| Crystal | Symmetry | Method | Alloy formation enthalpy from the R3m parent compounds Sn₂Ge₂STe₃ and Sn₂Ge₂SeTe₃ [meV atom⁻¹] |
|---|---|---|---|
| Sn₄Ge₄SeSTe₆ | Pm, No. 6 | LDA | 0.825 |